[a mean-field microkinetic model on optB88-vdW//rev-vdW-DF2 (worse than guessing on published processes)] Rh thermal ALD process [RhCl(CO)2]2/B2H6 on Rh(111), doses: 10 Pa for 2 s then 100 Pa for 10 s, with 5 s purges (remark: this model missed its lab check; the model has no sink for the precursor's carbon, so any that stays limits growth; saturation is unsure, as dense layers rebuild the surface; self-limited growth, with solid Rh5B4 favoured): net Rh deposition per ALD cycle at 100 °C = 0.57 atoms/nm²